Compound & Space group & System & Functional & Remark & Result \\
\hline
monoclinic HfO2 & P2_1/c & (010)-oriented surface, film thickness 10.3 Å & LAK & - & valence band maximum below the vacuum level 3.91 eV \\
orthorhombic Ga3Sb2P & Imm2 & (010)-oriented surface, film thickness 12.5 Å & PBE+D3(BJ) & - & valence band maximum below the vacuum level 4.46 eV \\
Ga4P3As & R-3m & neutral P-on-Ga antisite (next to 1 Ga and 3 P), 32-atom cell & DFT-PBE & - & calculated HOMO-LUMO energy gap ΔEHL 0.000 eV \\
tetragonal ZrGa3 & I4/mmm & Al-on-Ga substitution (site 2 of 2), dopant: Al, 16.7% & DFT-r2SCAN & - & unit-cell parameter a 3.901 Å; cell length c 9.009 Å; doped-site bond distance d_avg, averaged over the 12 nearest neighbours 2.903 Å; per-atom volume change ΔV/V0 -0.271 % \\
hexagonal NaCuAs & P6_3/mmc & Zr-on-Na substitution, 1/8 substitution & DFT-r2SCAN & doubtful & substitutional energy -2.08 eV \\
TiGeO4 & Cmmm & (010) surface, 16.3 Å film & PET-OMAD-S (machine-learned potential) & - & surface energy σ 1.05 J m⁻² \\
orthorhombic ordered Ge0.5Si0.5O2 & C222_1 & (110)-oriented surface, film thickness 15.2 Å & PET-MAD-S 1.6 (machine-learned potential) & - & surface energy σ 1.10 J m⁻² \\
ZrWSi & P31m & neutral Si vacancy (next to 3 W and 6 Zr), 27-atom cell, from the pure elements & DFT-r2SCAN & - & defect formation energy 3.70 eV \\